Simulation summary

B8 BaO, -3% (101̄0) biaxial strain, out-of-plane dimension fixed | rigid-ion Morse (force field) | strain energy 17.35 meV per atom | mean biaxial stress (tension positive) -4.737 GPa
antiperovskite FeCo₃N | LDA (VWN) | density of states within about 0.2 eV of the Fermi energy 0.854 states/eV per atom | spin polarization around the Fermi energy -65.76 % | largest single-site spin moment (m_max) 3.013 μB
NbV₇B₈ (C2) | r2SCAN | volume 9.3 Å³/atom
In3AlP3As (Cm), -1.2% biaxial strain in the (010) plane | r²SCAN+D3(BJ) | hole effective mass (harmonic mean over directions) 0.222 mₑ
CsHgTlCl6 (P312), +3% uniaxial strain along [11-20] | PBEsol | strain energy 0.827 meV per atom | longitudinal stress in uniaxial tension (+) or compression (−) 0.272 GPa
YIn₂AlN₄ (C2/m) | PBEsol | hole effective mass (harmonic mean over directions) 0.446 mₑ
Nb₂WMo₄ (Fmm2), at p = 4 GPa | PBEsol | density of states within about 0.2 eV of the Fermi energy 0.539 states/eV per atom
AuIn3P2Te2 (P-4m2) | PBEsol | Voigt–Reuss–Hill shear modulus 20.25 GPa | Hill-averaged Young's modulus 54.36 GPa | single-crystal elastic constant C11 85.69 GPa | single-crystal elastic constant C12 36.86 GPa | single-crystal elastic constant C13 48.74 GPa | single-crystal elastic constant C33 76.80 GPa
MoSi₄C₅ (R3m), +0.5% (0001) biaxial strain | r2SCAN | lattice constant a 3.107 angstrom | cell parameter along the c axis 39.25 angstrom | ρ 4.075 g/cm^3 | ⟨d_NN⟩ 1.906 angstrom | minimum first-shell distance around Si 1.891 angstrom | first-shell Si bond distance (max.) 1.913 angstrom
H5NCl2 (Imm2), +3.6% shear strain between [010] and [001] | HSE06+D3 (remark: doubtful) | hole effective mass (harmonic mean over directions) 1.783 mₑ
Nb2O5 (C2/m) | rSCAN (remark: doubtful: a label or description may not fit the structure that was computed) | theoretical smallest valence-to-conduction band gap at the same k-point 3.252 eV; vs measured: Nb2O5 (orthorhombic, Pbam): band gap 3.5 eV
Co₂Pd₃ (C2/m) | MACE-MPA-0 (machine-learned potential) (remark: without LO-TO splitting) | highest Γ-point phonon frequency 202 cm⁻¹
Zn₄AlGaO₇ (P6₃/mmc) | HSE06 (remark: doubtful: it includes the strain energy of another functional's geometry) | formation enthalpy -1.87 eV per atom
K₃AlF₆ (Fm3̄m), +1% (001) biaxial strain | G0W0+BSE | E_b^exc of the direct-exciton ground state 1.754 eV | index of refraction n at a wavelength of 589 nm accounting for electron-hole attraction 1.382; vs measured: unstrained K3AlF6 (I41/a): refractive index 1.377 (at 589 nm)
GaAl₃P₃Sb (R3m) | TPSS | hole effective mass (harmonic mean over directions) 0.268 mₑ
anti-K2NiF4-type Ca₄Bi₂O, under uniaxial strain of +1.5% in the [100] direction, other dimensions fixed | PET-MAD-S 1.6 (machine-learned potential) | strain energy 1.617 meV per atom | longitudinal stress in uniaxial tension (+) or compression (−) 1.311 GPa
Sr₃CaAu₆Ag₂ (F222), at p = 0.5 GPa | CHGNet 0.3.0 (machine-learned potential) | volume 25.2 Å³/atom
AlSiO₃ (P3̄1m), under uniaxial strain of -1% in the [11̄00] direction | HSE06 | volume 10.7 Å³/atom
PdPtCu2O4 (P2/m), -1% uniaxial strain along [001] | r2SCAN | theoretical electronic band gap 0.00 eV
C4H5BrN2O (P-1), -3% biaxial strain in the (001) plane | rVV10 | theoretical electronic band gap 3.57 eV
MgHg₂SSe₂ (P3m1) | BEEF-vdW | volume 23.2 Å³/atom
Ca2SnBiO6 (R3) | mTASK | optical reflectance for 589 nm light 13.74 % | 589 nm refractive index 2.176 | optical constant k at λ = 589 nm 0.064 | 193 nm refractive index 2.111 | optical constant k at λ = 193 nm 0.613
pyrite-type SiN₂, +1.2% (001) biaxial strain | SCAN+rVV10 | strain energy 5.132 meV per atom | mean biaxial stress (tension positive) 9.788 GPa
Mg2CrTaN4 (P2/m), +0.75% uniaxial strain along [100] | SevenNet-0 (machine-learned potential) | volume 10.4 Å³/atom